## free-standing rs-AlN(110) (bulk space group Fm-3m, thickness of 10 cation layers), 2×2 lateral supercell (A = 46 Å²), top and bottom surfaces each carrying 2 HF
PBEsol on r2SCAN+rVV10 geometries results
remark: not checked against measurements
surface energy (mean of both faces, relative to the crystal and free HF at 0 K): 0.8 J/m²
energy relative to the bulk wurtzite (P63mc) phase and free HF at 0 K: 314.8 meV per cation
energy of the crystal that it was cut from relative to the bulk wurtzite (P63mc) phase: 207.2 meV per cation
energy change from the bare film (per HF taken up, negative if favorable): -3.834 eV

## monoclinic Ga$_{2}$O$_{3}$, Pd$_{\mathrm{Ga}}$ center, charge -1, spin 1, on the Ga site with 6 O at a mean 2.00 Å, about Cs symmetry
DD-PBE0 on HSE06 geometries results
net spin on all the Ga atoms: 0.01 electrons
net spin on all the O atoms: 0.54 electrons
net spin on all the Pd atoms: 1.44 electrons

## indium gallium oxide (amorphous, 2 In per 1 Ga), O atom (bonded to 2 In and 2 Ga; 2.91 Å from the defect) at an O vacancy holding one H (charge -1; as H on metal; the missing O was bonded to 1 In and 2 Ga; nearest metals In at 1.5 Å, Ga at 2.1 Å, Ga at 2.1 Å, In at 3.2 Å and Ga at 3.4 Å)
r2SCAN results
remark: such values missed their lab check; a learned potential made the glass; the structure isn't a minimum in HSE06; it may ionize in a larger cell; metals trap two of the electrons, and in HSE06 such forms are almost never as stable as charge +1
quadrupole coupling C_Q of ¹⁷O: 1.62 MHz
field-gradient asymmetry η: 0.41

## amorphous phase of La$_{2}$Si$_{2}$O$_{7}$, one H2 molecule, at one cell's bottleneck, in a ring of 2 La, 3 Si and 5 O atoms, centred 0.85 Å from the nearest atom of the undisturbed glass, closest contact H to O 2.03 Å, at the transition state
r2SCAN+rVV10 results
remark: a learned potential made the glass; bonds of the glass change
harmonic wavenumber of the guest with the glass held still (highest mode): 4130 cm-1
harmonic wavenumber of the guest with the glass held still (2nd highest mode): 1000 cm-1
harmonic wavenumber of the guest with the glass held still (3rd highest mode): 870 cm-1
harmonic wavenumber of the guest with the glass held still (4th highest mode): 600 cm-1
harmonic wavenumber of the guest with the glass held still (5th highest mode): 490 cm-1

## cleavage by aqueous H$_{3}$PO$_{4}$ of the Ti–N bond in a TiF$_{3}$-NH$_{2}$ cluster modeling the oxidized surface of titanium nitride, 3 additional explicit waters, etchant concentration 1 mol/L, via initial coordination of the entering group to the metal
ωB97M-V/SMD//B3LYP-D4 results
remark: this method missed its lab check; includes the metal's uptake of water; the metal may hold too few waters
Gibbs energy of the reactant complex relative to the separated reactants (25 °C): -96.6 kJ/mol
Gibbs energy of the first transition state relative to the separated reactants (Ti-O forms, 25 °C): -68.9 kJ/mol
Gibbs energy of the first intermediate relative to the separated reactants (with the bond whole and a new group other than water on the metal, 25 °C): -84.1 kJ/mol
Gibbs energy of the second transition state relative to the separated reactants (H transfer, 25 °C): -73.5 kJ/mol
Gibbs energy of the second intermediate relative to the separated reactants (with the bond whole and a new group other than water on the metal, 25 °C): -118.2 kJ/mol
Gibbs energy of the third transition state relative to the separated reactants (Ti-N breaks and H transfer, 25 °C): -67.6 kJ/mol

## cleavage of the Ge–O bond by H$_{3}$PO$_{4}$ in water for the Ge(OH)$_{3}$-OGe(OH)$_{3}$ cluster model of GeO$_{2}$, 1 extra explicit H2O, 1 M etchant, associative mechanism
ωB97M-V/C-PCM//B3LYP-D4 results
remark: this method missed its lab check; the change with temperature is unreliable
log10 of the Eyring rate per bond in s⁻¹ (80 °C, 1 mol/L of etchant): 7.0
log10 of the Eyring rate per bond in s⁻¹ (160 °C, 1 mol/L of etchant): 6.1

## clean (111) surface of Cu$_{2}$O, O atom (in C5HF6O2; bonded to C, and to Cu of the surface; one of 2 alike) of reacted hexafluoroacetylacetone (enol) (split into C5HF6O2 (on Cu) and H (on O)), adsorbate coverage of 0.81 per nm²
r2SCAN ΔSCF on r2SCAN+rVV10 geometries results
remark: its lab check passed, but had no case like this; another termination may be more stable; the surface is metastable, as it has a lower form; includes a rearrangement of the slab; other products may be lower
initial-state part of the O 1s shift (relative to the substrate's own line): 0.62 eV

## YAG (Y3Al5O12) (space group Ia-3d), Cd on Y's site
DD-RSH-CAM results
remark: the carriers may be the host's own; a charge may not be stable; a further charge may be stable; this method missed its lab check
highest stable charge: 1 e

## transition state of the gas-phase reaction HfCp2Cl2 + cyclo[OSiH2OSiH2OSiH2] → Hf(OSiH2OSiH2OSiH2(cyclo[CHCHCHCHCH]))CpCl2, singlet path; second reactant: a molecular model of a siloxane ring of three Si; surface modeled: silica
ωB97X-D3(BJ) results
remark: another of the model's groups binds in the highest saddle, which may lie too low
C-Si Mayer bond order (additional bond between the two reactants): 0.36
total Hirshfeld charge on the first reactant's atoms: 0.04 e

## gas-phase dissociative ionization e⁻ + TiCl3(hfac) → TiCl3⁺ + hfac + 2 e⁻, hfac: hexafluoroacetylacetonato
PBE0-D3(BJ)//ωB97X-D3(BJ) results
remark: not checked against measurements
thermochemical threshold energy at 0 K: 12.67 eV

## amorphous In-Ga-Zn oxide (In:Ga:Zn = 1:4:1), Zn atom (bonded to 4 O; 2.93 Å from the defect) at an O vacancy holding two H (charge +2; as one H on metal and a hydroxyl; the missing O was bonded to 1 In, 1 Ga and 1 Zn; nearest metals Ga at 2.1 Å, Zn at 2.2 Å, In at 2.7 Å, Ga at 2.8 Å and Zn at 3.1 Å)
LAK on r2SCAN geometries results
remark: such values missed their lab check; a learned potential made the glass
quadrupole coupling C_Q of ⁶⁷Zn: 18.9 MHz

## B$_{2}$Zr (space group P6/mmm, no. 191), one extra Be atom, on a B site, having kicked out the B atom
r2SCAN results
magnetic moment of Be: 0 μB
relaxation volume: 16.3 Å³
shortest Be-B distance: 1.95 Å